Calculated properties

rev-vdW-DF2 run on few-layer MoS2 (N = 4, stacking order AbA BcB AbA BcB), anions in capital letters, lowest plane first, gate-doped equally from both sides, carrier distribution at 300 K, atoms not allowed to move (remark: not checked against measurements) finished: share of the carriers on layer 1 from the bottom with 3×10¹³ holes per cm² = 0.16, share of the carriers on layer 2 from the bottom with 3×10¹³ holes per cm² = 0.36, share of the carriers on layer 3 from the bottom with 3×10¹³ holes per cm² = 0.32, share of the carriers on layer 4 from the bottom with 3×10¹³ holes per cm² = 0.17, share of the carriers on layer 1 from the bottom with 1×10¹³ holes per cm² = 0.12, share of the carriers on layer 2 from the bottom with 1×10¹³ holes per cm² = 0.41
RPBE//rev-vdW-DF2 run on the reaction 23 Mo(s) + Mo(N(CH3)2)4(g) → 8 Mo2C(s) + 4 Mo2N(s) + 12 H2(g) (remark: this method missed its lab check, putting depositions too far uphill) finished: electronic reaction energy = -2.38 eV, reaction free energy with each gas at 1 bar (200 °C) = -11.24 eV, reaction free energy with each gas at 1 bar (300 °C) = -12.49 eV, reaction free energy with each gas at 1 bar (400 °C) = -13.79 eV
HSE06 hybrid DFT run on O vacancy with added S near the amorphous SiO2/amorphous InGaZnO4 interface (model 2), 0.5 angstroms inside the InGaZnO4 (amorphous) from interface 1 (remark: one site in one model; this method missed its lab check) finished: isotropic S-33 hyperfine coupling of the atom with the most spin (charge state +1) = 31.9 MHz
r2SCAN meta-GGA run on vacant N site near the interface of Si3N4 on both polar faces of GaN, 1.8 Å into the amorphous Si3N4 from interface 2, the N face, (000-1), of GaN against Si3N4, total charge +2, reaction: H in the N vacancy → the vacancy + H on a nearby anion (remark: one path at one site in one model; only H's modes are counted; not checked against measurements) finished: zero-point correction to the forward barrier (with hydrogen) = -0.073 eV, zero-point correction to the forward barrier (with deuterium) = -0.052 eV, zero-point correction to the reverse barrier (with hydrogen) = -0.154 eV, zero-point correction to the reverse barrier (with deuterium) = -0.109 eV, zero-point correction to the reaction energy (with hydrogen) = 0.080 eV, zero-point correction to the reaction energy (with deuterium) = 0.057 eV
r²SCAN + T-matrix and Boltzmann transport run on wurtzite AlN, arsenic-for-nitrogen substitution, defect charge +2, spin moment 2 μ_B, concentration 1·10²⁰ cm⁻³, neglecting scattering by free electrons and holes (remark: this method missed its lab check on dopants that give free carriers; the defect's scattering is probably a little low; leaves out scattering by the defect's spin or reorientation; rough, as its electronic state depends on the k-points) finished: lattice thermal conductivity at 300 K (perpendicular to c) = 80.3 W/(m K), lattice thermal conductivity at 300 K (along c) = 94.1 W/(m K)
r2SCAN meta-GGA run on wurtzite GaN [P6_3mc], vacancy–indium defect pair (V_N–In_Ga), total magnetic moment 1 μB for q = +2 and 0 μB for q = +1 (remark: one charge would lose its carrier to a band; such barriers missed their lab check, and real ones can be far lower) finished: classical capture barrier from the configuration-coordinate curves (electron capture at charge +2) = 1.29 eV, classical capture barrier from the configuration-coordinate curves (hole capture at charge +1) = 0.44 eV
ωB97M-V//ωB97X-D3(BJ) run on gaseous Co(CO)2(NO)(OH2), name: aquadicarbonyl(nitrosyl)cobalt (remark: spin-contaminated) finished: change in the cation's energy on relaxing from the neutral's geometry = -1.15 eV
r²SCAN on r²SCAN+rVV10 geometries run on amorphous Si40C44H60 (SiC:H, [H] = 42 at.%), one He atom, guest in the most stable position of one cell, its centre 2.31 Å from the nearest atom of the empty glass, nearest guest–host pair He–H at 2.35 Å (remark: not checked against measurements; the glass is a bond-switching model) finished: solution energy (from the free gas, negative if bound) = 0.04 eV
r²SCAN on r²SCAN+rVV10 geometries run on bare Ir(111), surface Ir atom (bonded to 9 Ir, and to P of the adsorbate; 0.1 Å above the adsorbate-free surface's top heavy atom; one of 3 alike) beside reacted PCl3 (split into ClP (on Ir) and 2 × Cl (on Ir)), coverage 0.98 per nm² (remark: other products may be lower) finished: Bader charge of Ir (ground state) = -0.12 e, Bader charge of Ir (with the core hole, counting its charge) = -0.27 e, range of the initial-state Ir 4f7/2 shifts over the like atoms (highest less lowest) = 0.13 eV
r2SCAN meta-GGA run on amorphous In-Ga-Zn oxide (In:Ga:Zn = 2:1:1), O atom (bonded to 2 In, 1 Ga and 1 Zn; 3.13 Å from the defect) at an O vacancy holding two H (charge 0; as two H on metals; the missing O was bonded to 1 In, 1 Ga and 2 Zn; nearest metals In at 1.9 Å, Ga at 2.0 Å, Zn at 2.1 Å, Zn at 2.2 Å and Zn at 3.6 Å) (remark: not checked against measurements; a learned potential made the glass; with the core hole its sign may differ) finished: initial-state O 1s binding-energy shift (relative to its element's mean in the defect-free film) = 0.37 eV, initial-state O 1s binding-energy shift (relative to the same atom without the defect) = 0.00 eV
r²SCAN + T-matrix and Boltzmann transport run on 4H-SiC [P63mc], Zr on Si's site, 4H polytype, quasi-cubic (k) Si site, neutral, 1e20 defects/cm³ (remark: this method missed its lab check) finished: mean phonon-defect scattering rate (2 THz) = 1.0 ns⁻¹, mean phonon-defect scattering rate (3 THz) = 11 ns⁻¹, mean phonon-defect scattering rate (4 THz) = 250 ns⁻¹, mean phonon-defect scattering rate (6 THz) = 150 ns⁻¹, mean phonon-defect scattering rate (8 THz) = 87 ns⁻¹, mean phonon-defect scattering rate (12 THz) = 71 ns⁻¹
r²SCAN-D4//ωB97X-D3(BJ) run on gas-phase dipolar dissociation e⁻ + Ni(PH3) → PH3⁺ + Ni⁻ + e⁻ (remark: not checked against measurements; the double hybrid and the other functionals disagree) finished: thermochemical threshold energy at 0 K = 9.89 eV
GGA-PBEsol run on polar o-Hf0.5Zr0.5O2 with 6.25% of the cations replaced by Ce, (001)-oriented film at -1% biaxial strain, single Hf15Zr15Ce2O64 special quasirandom structure, lowest unconstrained polarization-switching path found for 32 formula units (remark: not checked against measurements) finished: switching barrier = 33.9 meV per formula unit
B2GP-PLYP-D3(BJ)//ωB97X-D3(BJ) run on gaseous Ir(PMe3), name: (trimethylphosphine)iridium (remark: not checked against measurements) finished: vertical ionization energy = 6.94 eV, adiabatic ionization energy = 6.78 eV
transition-state theory on rev-vdW-DF2//r²SCAN+rVV10 run on α-cristobalite SiO2(101) with 4.9 single silanols per nm², reaction O-Sn(NMe2)3* → O-SnH(NMe2)2* + MeN=CH2 (β-hydride elimination; following O-H* + Sn(NMe2)4 → O-Sn(NMe2)3* + HNMe2; the grafted Sn is bonded to one O of the surface), 1.63 nm² cell (remark: not checked against measurements) finished: log10 of the rate constant of crossing the barrier in s⁻¹ (100 °C) = -13.0, log10 of the rate constant of crossing the barrier in s⁻¹ (200 °C) = -7.5, log10 of the rate constant of crossing the barrier in s⁻¹ (300 °C) = -3.9, log10 of the rate constant of crossing the barrier in s⁻¹ (400 °C) = -1.3
ωB97X-D3(BJ) run on gaseous Ni(CO)3(PMe3)⁺, doublet, cation of: tricarbonyl(trimethylphosphine)nickel finished: zero-point energy = 3.772 eV